DFT results

Calculations on gaseous PMe2I with PBE0-D3(BJ) yield a P-C distance (centre to ligand) of 1.836 Å, a P-I distance (centre to ligand) of 2.461 Å, an intrinsic atomic orbital charge on the central P of 0.48 e and a Bader charge on the central P of 1.21 e.
With ωB97X-D3(BJ), we obtain for gaseous PMe2(OtBu) (name: (tert-butoxy)dimethylphosphine) a P-C distance (center to ligand) of 1.829 Å, a P-O distance of 1.654 Å, a C-P-C angle of 99 degrees, a smallest C-P-O angle of 98 degrees and a largest C-P-O angle of 99 degrees.
With PBE0-D3(BJ), we obtain for gaseous PMe2Br a P-C distance (centre to ligand) of 1.833 Å, a P-Br distance (centre to ligand) of 2.245 Å, an intrinsic atomic orbital charge on the central P of 0.57 e and a Bader charge on the central P of 1.40 e.
Calculations on gaseous PEt⁺ (doublet, cation of: ethylphosphorus) with ωB97X-D3(BJ) yield a P-C distance (center to ligand) of 1.782 Å.